Crystal & Method & Remark & Thermochemical threshold E$_{th}$(0 K) [eV] \\
\hline
gas-phase ion-pair formation e⁻ + TaMe4 → TaMe3⁺ + CH3⁻ + e⁻ & r2SCAN-D4//ωB97X-D3(BJ) & not checked against measurements; a structure keeps a stray imaginary mode & 9.08 \\
gas-phase dissociative ionization e⁻ + Ta(O)H(OiPr)2 → TaO(OiPr)2 + H⁺ + 2 e⁻ & ωB97M-V//ωB97X-D3(BJ) & not checked against measurements & 16.96 \\
dissociative ionization of gas-phase IrO$_{2}$F by electron impact to give IrO$_{2}$⁺ + F + 2e⁻ & ωB97M-V//ωB97X-D3(BJ) & not checked against measurements & 14.58 \\
e + GaCl → Ga+ + Cl- + e (ion-pair production, gas phase) & B2GP-PLYP-D3(BJ)//ωB97X-D3(BJ) & not checked against measurements & 7.18 \\
the gas-phase dissociative ionization e⁻ + SnH3(SMe) → SnH2(SMe) + H⁺ + 2 e⁻ & r2SCAN-D4//ωB97X-D3(BJ) & not checked against measurements & 16.54 \\
gas-phase formation of the bare In⁺ ion via e⁻ + In(SiH$_{3}$) → In⁺ + SiH$_{3}$ + 2e⁻ & PBE0-D3(BJ)//ωB97X-D3(BJ) & not checked against measurements & 7.85 \\
gas-phase dissociative ionization e⁻ + SnHMe → SnMe⁺ + H + 2 e⁻ & PBE0-D3(BJ)//ωB97X-D3(BJ) & not checked against measurements & 9.27 \\
gas-phase dissociative ionization e⁻ + TaCl5(NMe3) → TaCl5 + NMe3⁺ + 2 e⁻ & r2SCAN-D4//ωB97X-D3(BJ) & not checked against measurements & 8.45 \\
gas-phase dissociative electron attachment e⁻ + Al(OMe) → Al⁻ + OCH3 & ωB97M-V//ωB97X-D3(BJ) & not checked against measurements & 4.75 \\
gas-phase dissociative electron attachment e⁻ + ZnEt → Zn + C2H5⁻ & PBE0-D3(BJ)//ωB97X-D3(BJ) & not checked against measurements & 0.86 \\
Cl⁺ fragment ion production via e⁻ + PCl$_{2}$ → PCl + Cl⁺ + 2e⁻ in the gas phase & r2SCAN-D4//ωB97X-D3(BJ) & not checked against measurements & 16.41 \\
gas-phase dissociative ionization e⁻ + SnMe(vinyl) → SnMe⁺ + C2H3 + 2 e⁻ & ωB97M-V//ωB97X-D3(BJ) & not checked against measurements & 9.50 \\
gas-phase ion-pair formation e⁻ + SiF4(PMe3) → SiF4⁻ + PMe3⁺ + e⁻ & r2SCAN-D4//ωB97X-D3(BJ) & not checked against measurements & 8.01 \\
Zr(OH)$_{3}$⁻ formation by electron attachment to gas-phase ZrF(OH)$_{3}$ with loss of a neutral fluorine atom & r2SCAN-D4//ωB97X-D3(BJ) & not checked against measurements & 6.48 \\
the gas-phase dissociative electron attachment e⁻ + SiCl2Br2 → SiCl2Br + Br⁻ & PBE0-D3(BJ)//ωB97X-D3(BJ) & not checked against measurements & 0.52 \\
the gas-phase dissociative ionization e⁻ + Ni(MeCp)F → NiF + MeCp⁺ + 2 e⁻ & PBE0-D3(BJ)//ωB97X-D3(BJ) & not checked against measurements; a ground state's spin is unsure & 11.54 \\
gas-phase dissociative ionization e⁻ + Si(NEt2)2 → Si(NEt2) + NEt2⁺ (rearranged) + 2 e⁻ & B2GP-PLYP-D3(BJ)//ωB97X-D3(BJ) & not checked against measurements & 8.53 \\
ion-pair production in the gas phase (e + Pt(CO)$_{3}$ → CO⁺ + Pt(CO)$_{2}$⁻ + e) & ωB97M-V//ωB97X-D3(BJ) & not checked against measurements & 14.30 \\
gas-phase dissociative ionization e⁻ + Nb(O)Me → NbO + CH3⁺ + 2 e⁻ & ωB97M-V//ωB97X-D3(BJ) & not checked against measurements & 12.36 \\
gas-phase dissociative ionization e⁻ + disilazane → SiH3NH⁺ (rearranged) + SiH3 + 2 e⁻ & ωB97M-V//ωB97X-D3(BJ) & not checked against measurements & 10.43 \\
GeH$_{2}$(NCO)⁻ formation by electron attachment to gas-phase GeH$_{3}$(NCO) with loss of a neutral hydrogen atom & r2SCAN-D4//ωB97X-D3(BJ) & not checked against measurements & 1.09 \\
gas-phase dissociative electron attachment e⁻ + MnCp(OH) → Mn(OH) + Cp⁻ & PBE0-D3(BJ)//ωB97X-D3(BJ) & not checked against measurements & 1.45 \\
capture of a free electron by vapor-phase Mo(C$_{2}$H$_{4}$)(CO)$_{2}$ with dissociation to Mo(C$_{2}$H$_{4}$)(CO)⁻ + CO & CCSD(T)//ωB97X-D3(BJ) & not checked against measurements; some of this molecule's thresholds have a large triples correction; a ground state's spin is unsure & 1.12 \\
gas-phase AuCl⁺ production via e⁻ + AuCl(N$_{2}$) → AuCl⁺ + N$_{2}$ + 2e⁻ & r2SCAN-D4//ωB97X-D3(BJ) & not checked against measurements & 11.76 \\